First-principles data

harmonic transition-state theory on RPBE//rev-vdW-DF2 predicts that the reaction Hf(CH3O)(MeCp)2(CH3)* → Hf(CH3O)(MeCp)(CH3)* + (MeCp)* on Si-terminated HfSi(210) (axes b < c < a) (remark: DFT didn't follow the whole path; the reactant is unbound in this method, so this means little) has a log10(k$_1$/s⁻¹), forward step, T = 200 °C of 4.9, a log10(k$_1$/s⁻¹), forward step, T = 300 °C of 6.6 and a log10(k$_1$/s⁻¹), forward step, T = 400 °C of 7.8.
r2SCAN + transition-state theory predicts that H_i in a-In-W-O (In:W = 5:1) (165-atom sample no. 3) (remark: a learned potential made the glass; the activation energy is too high, to judge by measurements on In-Ga-Zn oxides) has a log10 diffusion coefficient (cm²/s) of the defect with charge +1 at T = 100 °C of -17.0, a log10 diffusion coefficient (cm²/s) of the defect with charge +1 at T = 200 °C of -13.8, a log10 diffusion coefficient (cm²/s) of the defect with charge +1 at T = 300 °C of -11.7 and a log10 diffusion coefficient (cm²/s) of the defect with charge +1 at T = 400 °C of -10.2.
rev-vdW-DF2 gives the RhCl(CO)$_2$ adsorbate on the RhAl(110) slab with mixed Al–Rh termination and a pre-existing adlayer of 4.0 C$_2$H$_5$ units per nm² (1.01 nm² cell) a smallest bond length between Rh of the adsorbate and Al of the surface of 2.47 Å, a minimum Rh(ads)-Rh(surf) bond distance of 2.80 Å, a smallest bond length between C of the adsorbate and Rh of the surface of 2.01 Å, a smallest bond length between Cl of the adsorbate and Rh of the surface of 2.47 Å, a longest Rh-C bond length in the adsorbate of 2.01 Å and a longest C-O bond length in the adsorbate of 1.19 Å.
r2SCAN+rVV10 on rescaled PBEsol geometries gives the Co (30$\bar{3}$4) surface (P6$_3$/mmc) (unreconstructed, terrace ending in a close pair of planes, vicinal to (10-11), lowest-energy edge termination in PBEsol, whose least coordinated atom is Co with 7 neighbours) (remark: not checked against measurements) a work function of 4.7 eV. As measured, Co (hcp, P63/mmc) has a work function of 5 eV.
RPBE on r2SCAN geometries predicts that an extra Sn atom in amorphous Ir45Ta55 (relaxed from the largest voids, mean over sites) (remark: not checked against measurements; a learned potential made the glass) has a solution energy relative to bulk Sn of 0.91 eV.
rev-vdW-DF2 predicts that the reaction Ru(Me-amd)2(CO)2* → Ru(Me-amd)2(CO)* + CO* on Al-terminated RuAl(100) precovered with 22.3 Ru per nm² (1.61 nm² cell, Me-amd: N,N'-dimethylacetamidinate) (remark: this method missed its lab check on clean surfaces' barriers; an adsorbed state may be short-lived; the program warned about an electronic state; the search may have missed a lower arrangement of the layer) has an activation barrier relative to the adsorbed reactant of 0.33 eV.
DD-PBE0 on HSE06 geometries gives aluminum on the silicon site next to beryllium on the silicon site (Al$_{Si}$–Be$_{Si}$) in 4H-SiC (4H polytype, charge 0, spin 1/2, on the hexagonal site of Si and the quasi-cubic site of Si, about Cs symmetry, nucleus: Si with 4 C at 1.87 to 1.90 Å, 1.87 Å from the atom with the most spin, mean of 2 alike, the higher in isotropic coupling's size of 2 such) (remark: the ground state is unsure; may be spin-contaminated; the isotropic part lacks core polarization) an isotropic hyperfine interaction with the ²⁹Si nucleus of 15.2 MHz and a ²⁹Si anisotropic hyperfine parameter b (with A∥ = a + 2b) of 0.39 MHz.
r2SCAN on HSE06 geometries predicts that lanthanum on the zirconium site next to lanthanum on the zirconium site (La$_{Zr}$–La$_{Zr}$) in monoclinic ZrO$_2$ (P2$_1$/c) (charge -1, spin 1/2, about C1 symmetry, nucleus: Zr with 7 O at 2.07 to 2.20 Å, 2.18 Å from the atom with the most spin) (remark: this charge is never the stable one; the isotropic part lacks core polarization; in a test radical the isotropic part was over 25% off the all-electron value) has a ⁹¹Zr anisotropic hyperfine coupling constant b (A∥ = a + 2b) of -0.57 MHz.
PBE0-D3(BJ)/SMD//B3LYP-D4 gives Ga-Sb bond oxidation in an aqueous medium with H$_2$O$_2$ as the oxidizing agent (GaSb represented by a GaCl$_2$(H$_2$O)-SbH$_2$ cluster) (3 further explicit waters, etchant at 1 mol/L, a second alternative to the lowest path found, multistep oxidation) (remark: this method missed its lab check; the vibrations don't confirm a saddle; the metal has fewer neighbors than in many solids, so may react far more easily than its film; the metal may hold too few waters; ωB97M-V's barriers on metals are below measured ones) a Gibbs free energy of activation ΔG‡ at 25 °C for the greatest climb from the reactants or any previously reached minimum of 88.1 kJ/mol.
r2SCAN+rVV10 gives a freestanding (001)-oriented tetragonal HfO$_2$ (P42/nmc) thin film with a thickness of 6 cation layers (indexed on a 3.6 × 3.6 × 5.2 Å cell, with 1 HCl taken up on each face per 25 Å² cell) (remark: not checked against measurements; the film left that phase as it relaxed, and what it became depends on the search) an average bond distance in metal layer 1 counting inward from the surface (mean of top and bottom) of 2.091 Å, an average bond distance in metal layer 2 counting inward from the surface (mean of top and bottom) of 2.106 Å and an average bond distance in metal layer 3 counting inward from the surface (mean of top and bottom) of 2.107 Å.
rev-vdW-DF2 gives the reaction CH3C(O)O* → CH2C(O)O* + H* on Pt(111) a d(C–H) at the transition state for the bond being cleaved of 1.50 Å, a ν$_{imag}$ of the transition state (magnitude, slab frozen) of 895 cm^-1, a net atomic Bader charges summed over the adsorbate in the transition state of -0.43 e and a ΔZPE‡ (forward) of -0.17 eV.
PBEsol on HSE06 geometries predicts that silver on the zinc site next to the oxygen vacancy (Ag$_{Zn}$–V$_{O}$) in wurtzite ZnO (charge +2, spin 1/2, about Cs symmetry, nucleus: Zn with 4 O at 1.95 to 2.00 Å, 3.07 Å from the atom with the most spin, mean of 2 alike) has an eQV_zz/h (⁶⁷Zn) of -9.05 MHz and a spin density integrated over the atom's Voronoi cell of 0.010 electrons.